Nb2IrPd, (110) thin film, about 8 Å thick, with Ta for the outermost Nb; PBEsol; electronic density of states near the Fermi level (within about 0.2 eV): 0.850 states/eV per atom
Ni5AlSe2 (I4/mmm, tetragonal), 2D form, 2 layers; HSE06+D3(BJ); electronic density of states near the Fermi level (within about 0.2 eV): 0.269 states/eV per atom
Sc4NiCu3 (P4/mmm), (110) surface, 9.0 Å film; PBEsol; electronic density of states near the Fermi level (within about 0.2 eV): 0.897 states/eV per atom
(010) W3B surface (Cmcm, orthorhombic), 13.8 Å film; OFR2; electronic density of states near the Fermi level (within about 0.2 eV): 0.610 states/eV per atom
Mg4PtSi2 (R-3m), (11-20) surface, 11.0 Å film; HSE06; electronic density of states near the Fermi level (within about 0.2 eV): 0.373 states/eV per atom
(11-20) LaAl2Ge2 surface (P-3m1, trigonal), 6.4 Å film; PBEsol; electronic density of states near the Fermi level (within about 0.2 eV): 0.337 states/eV per atom
Pt2Cu, (001) thin film, about 11 Å thick; LDA; electronic density of states near the Fermi level (within about 0.2 eV): 1.445 states/eV per atom
MoNi2Zn (P4/mmm); BEEF-vdW; electronic density of states near the Fermi level (within about 0.2 eV): 0.718 states/eV per atom; average electron speed at the Fermi level: 3.563 10⁵ m/s